Simulation summary

## Pu(SO4)(TeO3) [P21/c]
r2SCAN+rVV10 results
density of states effective mass of holes: 4.4 mₑ
valence band effective density of states N_v at room temperature: 2.3e+20 per cm³
spacing between the uppermost valence band and the next one of like spin: 0.00 eV
energy separation between the spin-up and spin-down valence-band maxima: 0.61 eV

## DyPaSe4 [C2/m]
r2SCAN+rVV10 results
density of states effective mass of holes: 0.77 mₑ
valence band effective density of states N_v at room temperature: 1.7e+19 per cm³
energy separation ΔE to the next valence band: 0.68 eV

## HgAtF [P-1, triclinic]
r2SCAN+rVV10 results
density of states effective mass of holes: 4.4 mₑ
valence band effective density of states N_v at room temperature: 2.3e+20 per cm³
energy separation ΔE to the next valence band: 0.11 eV

## PbZnO2 [Pmn21, orthorhombic]
r2SCAN+rVV10 results
density of states effective mass of holes: 3.9 mₑ
valence band effective density of states N_v at room temperature: 1.9e+20 per cm³
energy separation ΔE to the next valence band: 0.26 eV

## Sm(IO3)3·2H2O [P-1]
r2SCAN+rVV10 results
density of states effective mass of holes: 9.1 mₑ
valence band effective density of states N_v at room temperature: 6.9e+20 per cm³
energy separation ΔE to the next valence band: 0.01 eV

## BePH [C2/m, monoclinic]
r2SCAN+rVV10 results
density of states effective mass of holes: 3.3 mₑ
valence band effective density of states N_v at room temperature: 1.5e+20 per cm³
energy separation ΔE to the next valence band: 0.15 eV

## Sn3(BF4)F5 [P21/c, monoclinic]
r2SCAN+rVV10 results
density of states effective mass of holes: 7.9 mₑ
valence band effective density of states N_v at room temperature: 5.6e+20 per cm³
energy separation ΔE to the next valence band: 0.00 eV

## PuTeBr [Cmcm, orthorhombic]
r2SCAN+rVV10 results
density of states effective mass of holes: 1.9 mₑ
valence band effective density of states N_v at room temperature: 6.4e+19 per cm³
spacing between the uppermost valence band and the next one of like spin: 0.01 eV